compound	system	method	remark	transition-state energy (relative to the separated reactants) [eV]	activation barrier (from the adsorbed state) [eV]
wurtzite-type CoO(0001) surface with a bridging OH coverage of 5.7 nm⁻² (model of the native oxide of Co)	reaction O-[C6H11]* + MoCl5 → O-MoCl4* + [C6H11]Cl* at a full inhibitor layer of 3-hexyne (bound by hexyne + H* → C6H11*; 2.8 per nm²), less one molecule per cell,, 1.40 nm² supercell	rev-vdW-DF2//r²SCAN+rVV10	not checked against measurements; an unconfirmed saddle; its electronic state is in doubt; this method nearly closes the oxide's gap	-0.29	2.23